{"compound": "AgCu2Al", "space_group": "I4/mmm", "method": "MACE-MPA-0 (machine-learned potential)", "G_Hill [GPa]": 36.86, "Young's modulus (Voigt–Reuss–Hill average) [GPa]": 99.88, "stiffness matrix element C11 [GPa]": 136.3, "stiffness matrix element C12 [GPa]": 104.5, "stiffness matrix element C13 [GPa]": 103.2, "stiffness matrix element C33 [GPa]": 137.6}
{"compound": "MgZnP", "space_group": "C2/m", "method": "DFT-PBEsol", "G_Hill [GPa]": 26.02, "Young's modulus (Voigt–Reuss–Hill average) [GPa]": 68.90, "Voigt-Reuss-Hill Poisson ratio ν_VRH": 0.324, "longitudinal acoustic velocity (polycrystalline average) [km s⁻¹]": 5.205, "transverse acoustic velocity vT in polycrystalline form [km s⁻¹]": 2.656, "θD^el [K]": 337.4}